First-principles data

PBEsol (partly with r2SCAN force constants) + T-matrix and Boltzmann transport gives Cu on B's site in BN in F-43m (charge -2, no free-carrier scattering) (remark: the same calculation in r2SCAN missed its lab check on dopants that give free carriers; the defect's scattering is probably a little low; from a small supercell, whose images affect the defect strongly) a defect concentration for a 10% reduction in lattice thermal conductivity at 300 K of 3.3e+18 cm^-3 and a defect concentration for a 50% reduction in lattice thermal conductivity at 300 K of 5.7e+19 cm^-3.

r²SCAN predicts that N occupying the oxygen site in a-InGaZnO4 (on the site of the oxygen atom that had bonds of 1.89, 2.02 and 2.18 Å to Ga, Zn and In, EF at the bottom of the conduction band, with respect to ½N2 and ½O2) (remark: a learned potential made the glass; not checked against measurements, and a related check on crystals missed; one site in one model) has a formation energy at charge +1 of 5.73 eV and a formation energy at charge -1 of 3.90 eV.

harmonic transition-state theory on rev-vdW-DF2 gives the CH2C(CH)CH2 + O → CH2C(C)CH2 + OH reaction with all species adsorbed on Ru(0001) (remark: this method missed its lab check on barriers) a log10 k_fwd (s⁻¹ per site, unit coverages) at 200 °C of -1.3, a log10 k_fwd (s⁻¹ per site, unit coverages) at 300 °C of 1.3, a log10 k_fwd (s⁻¹ per site, unit coverages) at 400 °C of 3.1 and a log10(k_rev/s⁻¹) at 300 °C, per site at unit coverages of 4.5.

harmonic transition-state theory on r2SCAN+rVV10//rev-vdW-DF2 gives Rh(CH2CHCH2)3* → Rh(CH2CHCH2)2* + CH2CHCH2* on Rh(111) (remark: the same calculation in rev-vdW-DF2 missed its lab check on barriers; it probably has a faster way to split; the saddle is mainly another motion than the bond's breaking; the slab's lower magnetic state isn't used) a log10 of the rate constant of the forward reaction in s⁻¹ at 200 °C of 8.8, a log10 of the rate constant of the forward reaction in s⁻¹ at 300 °C of 9.5, a log10 of the rate constant of the forward reaction in s⁻¹ at 400 °C of 10.0, a log10(k_rev/s⁻¹) at 300 °C, per site at unit coverages of -15.8 and a log10 γ at 300 °C, γ = reaction probability per gas-surface collision of 0.0.